DFT results

clean Si(001)-2x1, reaction NH3(g) → NH2* + H* (dissociative adsorption; NH2 goes to the Si atom and H to the Ge atom) at the two atoms of one dimer (bare Si and bare Ge), surface supercell of 2.36 nm² by transition-state theory on RPBE//r²SCAN+rVV10 (remark: r2SCAN+rVV10 missed its lab check on barriers) => log10 r (r in s⁻¹ per free site), from the gas phase at 1 Torr and 400 °C 1.3, log10 r (r in s⁻¹ per free site), from the gas phase at 1 Torr and 600 °C 1.5, log10 r (r in s⁻¹ per free site), from the gas phase at 1 Torr and 800 °C 1.7, log10 r (r in s⁻¹ per free site), from the gas phase at 1 Torr and 1000 °C 1.9, log10 of the rate constant in s⁻¹ from the adsorbed state at 400 °C 4.7, log10 of the rate constant in s⁻¹ from the adsorbed state at 600 °C 6.5
fluorinated anatase TiO2(101), with 10.3 F per nm², ligand transfer F* + SiCl4 → Cl* + SiFCl3, which hands Cl to a top Ti atom (originally bonded to 4 O and 2 F), 1.16 nm² cell by transition-state theory on HSE06-D3(BJ)//r²SCAN+rVV10 (remark: r2SCAN+rVV10 missed its lab check on barriers) => log10 r (r in s⁻¹ per free site) from the gas phase at 1 Torr, 150 °C -12.0, log10 r (r in s⁻¹ per free site) from the gas phase at 1 Torr, 250 °C -9.6, log10 r (r in s⁻¹ per free site) from the gas phase at 1 Torr, 350 °C -7.9, log10 of the rate constant (s⁻¹) from the adsorbed state at 150 °C -6.1, log10 of the rate constant (s⁻¹) from the adsorbed state at 250 °C -2.8, log10 of the rate constant (s⁻¹) from the adsorbed state at 350 °C -0.5
hydroxylated monoclinic-phase HfO2 (-111), OH site density 2.3 per nm² terminal plus 2.3 per nm² bridging, reaction O-Hf(NEtMe)3* + H2O → O-Hf(NEtMe)2(OH)* + HNEtMe (co-reactant's ligand exchange; following O-H* + Hf(NEtMe)4 → O-Hf(NEtMe)3* + HNEtMe; the grafted Hf is bonded to two O of the surface), surface supercell of 1.31 nm² by transition-state theory on rev-vdW-DF2//r²SCAN+rVV10 (remark: r2SCAN+rVV10 missed its lab check on barriers; a higher saddle may lie on the way; the barrier may be largely the molecule's release from another site) => log10 r (r in s⁻¹ per free site), from the gas phase at 1 Torr and 300 °C 1.4, log10 r (r in s⁻¹ per free site), from the gas phase at 1 Torr and 400 °C 1.5, log10 of the rate constant in s⁻¹ from the adsorbed state at 100 °C -1.9, log10 of the rate constant in s⁻¹ from the adsorbed state at 200 °C 1.2, log10 of the rate constant in s⁻¹ from the adsorbed state at 300 °C 3.3, log10 of the rate constant in s⁻¹ from the adsorbed state at 400 °C 4.7
Si(001)-(2×1) with H on the surrounding sites and one subsurface C atom right under the reaction site, reaction SiHCl3(g) → SiHCl2* + Cl* (dissociative adsorption) at the two atoms of one dimer (bare Si and bare Si), surface supercell of 2.36 nm² by transition-state theory on HSE06-D3(BJ)//r²SCAN+rVV10 (remark: r2SCAN+rVV10 missed its lab check on barriers) => log10 r (r in s⁻¹ per free site), from the gas phase at 1 Torr and 400 °C 4.2, log10 r (r in s⁻¹ per free site), from the gas phase at 1 Torr and 600 °C 3.6, log10 r (r in s⁻¹ per free site), from the gas phase at 1 Torr and 800 °C 3.2, log10 r (r in s⁻¹ per free site), from the gas phase at 1 Torr and 1000 °C 3.0, log10 of the rate constant in s⁻¹ from the adsorbed state at 400 °C 11.2, log10 of the rate constant in s⁻¹ from the adsorbed state at 600 °C 11.3
hydroxylated α-cristobalite SiO2(101) with 4.9 single silanols per nm², reaction O-Hf(C5H5)(NMe2)2* + H → O-Hf(C5H5)(NMe2)(NMeCH2)* + H2 (hydrogen abstraction by a radical; following O-H* + HfCp(NMe2)3 → O-Hf(C5H5)(NMe2)2* + HNMe2; the grafted Hf is bonded to one O of the surface), surface supercell of 1.63 nm² by transition-state theory on HSE06-D3(BJ)//r²SCAN+rVV10 (remark: not checked against measurements) => log10 r (r in s⁻¹ per free site), from the gas phase at 1 Torr and 100 °C 5.1, log10 r (r in s⁻¹ per free site), from the gas phase at 1 Torr and 200 °C 5.1, log10 r (r in s⁻¹ per free site), from the gas phase at 1 Torr and 300 °C 5.2, log10 r (r in s⁻¹ per free site), from the gas phase at 1 Torr and 400 °C 5.2
otherwise hydrogen-terminated silicon (001)-(2×1) with one tin atom in the nearest equivalent top site not bonded to the reaction site, reaction Si2H6(g) → SiH3* + SiH3* (dissociative adsorption) at the two atoms of one dimer (bare Si and bare Si), surface supercell of 2.36 nm² by transition-state theory on HSE06-D3(BJ)//r²SCAN+rVV10 (remark: r2SCAN+rVV10 missed its lab check on barriers) => log10 r (r in s⁻¹ per free site), from the gas phase at 1 Torr and 400 °C 2.4, log10 r (r in s⁻¹ per free site), from the gas phase at 1 Torr and 600 °C 2.4, log10 r (r in s⁻¹ per free site), from the gas phase at 1 Torr and 800 °C 2.4, log10 r (r in s⁻¹ per free site), from the gas phase at 1 Torr and 1000 °C 2.5, log10 of the rate constant in s⁻¹ from the adsorbed state at 400 °C 8.7, log10 of the rate constant in s⁻¹ from the adsorbed state at 600 °C 9.7
otherwise Cl-covered Si(001)-2×1, reaction SiH3Cl(g) → SiH2Cl* + H* (dissociative adsorption) at the two atoms of one dimer (bare Si and bare Si), 2.36 nm² cell by transition-state theory on rev-vdW-DF2//r²SCAN+rVV10 (remark: r2SCAN+rVV10 missed its lab check on barriers) => log10 of the barrier-crossing rate in s⁻¹ per vacant site from the gas phase at 400 °C and 1 Torr 4.7, log10 of the barrier-crossing rate in s⁻¹ per vacant site from the gas phase at 600 °C and 1 Torr 4.1, log10 of the barrier-crossing rate in s⁻¹ per vacant site from the gas phase at 800 °C and 1 Torr 3.7, log10 of the barrier-crossing rate in s⁻¹ per vacant site from the gas phase at 1000 °C and 1 Torr 3.5, log10 of the rate constant (s⁻¹) for reaction from the adsorbed state at 400 °C 11.2, log10 of the rate constant (s⁻¹) for reaction from the adsorbed state at 600 °C 11.5
bare NiO(100), etch step *Ni + *OH + HBr(g) → *Ni-Br + H2O(g) (HBr turning OH into H2O; once the site has reacted with 1 HBr), 1.38 nm² cell by transition-state theory on HSE06-D3(BJ)//r²SCAN+rVV10 (remark: not checked against measurements; a barrierless path may exist; no Hubbard U) => log10 r (r in s⁻¹ per free site) from the gas phase at 1 Torr, 250 °C 2.1, log10 r (r in s⁻¹ per free site) from the gas phase at 1 Torr, 600 °C 2.5, log10 of the rate constant (s⁻¹) from the adsorbed state at 25 °C 0.2, log10 of the rate constant (s⁻¹) from the adsorbed state at 250 °C 5.7, log10 of the rate constant (s⁻¹) from the adsorbed state at 600 °C 8.6
β-Si3N4(0001) with 6.0 NH2 and 6.0 NH per nm², etch step (*N)2(*NH)GeF + HCl(g) → (*N)2GeClF···*NH2 (HCl adding across the Ge-N back bond (to *NH); Ge in place of the reacting Si atom), 1.50 nm² cell by transition-state theory on HSE06-D3(BJ)//r²SCAN+rVV10 (remark: r2SCAN+rVV10 missed its lab check on barriers; a higher saddle may lie on the way) => log₁₀ of the barrier-crossing rate (s⁻¹ per free site) from the gas phase at 250 °C and 1 Torr 0.1, log₁₀ of the barrier-crossing rate (s⁻¹ per free site) from the gas phase at 600 °C and 1 Torr 1.1
clean Si(001)-2x1, reaction SiH4(g) → SiH3* + H* (dissociative adsorption; SiH3 goes to the As atom and H to the Si atom) at the two atoms of one dimer (bare Si and bare As), surface supercell of 2.36 nm² by transition-state theory on HSE06-D3(BJ)//r²SCAN+rVV10 (remark: r2SCAN+rVV10 missed its lab check on barriers; its electronic state is in doubt) => log10 r (r in s⁻¹ per free site), from the gas phase at 1 Torr and 400 °C 0.8, log10 r (r in s⁻¹ per free site), from the gas phase at 1 Torr and 600 °C 1.4, log10 r (r in s⁻¹ per free site), from the gas phase at 1 Torr and 800 °C 1.8, log10 r (r in s⁻¹ per free site), from the gas phase at 1 Torr and 1000 °C 2.1
H-covered Ge(111), reaction SiHCl3(g) + H* → SiHCl2* + HCl(g) (exchange with a surface group; the two bonds swap partners) at a surface Ge atom, 1.25 nm² cell by transition-state theory on ωB97M-V//r²SCAN+rVV10 (remark: not checked against measurements) => log10 r (r in s⁻¹ per free site), from the gas phase at 1 Torr and 300 °C -15.5, log10 r (r in s⁻¹ per free site), from the gas phase at 1 Torr and 400 °C -12.9, log10 r (r in s⁻¹ per free site), from the gas phase at 1 Torr and 500 °C -10.9, log10 of the rate constant in s⁻¹ from the adsorbed state at 300 °C -6.8, log10 of the rate constant in s⁻¹ from the adsorbed state at 400 °C -3.9, log10 of the rate constant in s⁻¹ from the adsorbed state at 500 °C -1.8
H-passivated InN(0001), except at the reaction site, reaction NH3(g) + CH3* → NH2* + CH4(g) (exchange with a surface group; the molecule's H atom bonds to the surface group's C atom, and the rest of the molecule stays on the surface) at a surface In atom, 3/4 ML H, with an H-terminated In neighbour, 1.30 nm² supercell by transition-state theory on r²SCAN+rVV10 (remark: not checked against measurements) => log10 r (r in s⁻¹ per free site), from the gas phase at 1 Torr and 550 °C 3.5, log10 r (r in s⁻¹ per free site), from the gas phase at 1 Torr and 700 °C 3.3, log10 of the rate constant in s⁻¹ from the adsorbed state at 400 °C 3.2, log10 of the rate constant in s⁻¹ from the adsorbed state at 550 °C 4.9, log10 of the rate constant in s⁻¹ from the adsorbed state at 700 °C 6.1